DFT results

Q: What does PBE give for TiMnB3C (Pbam)?
A: The magnetization M is 0.00 Bohr magnetons per atom.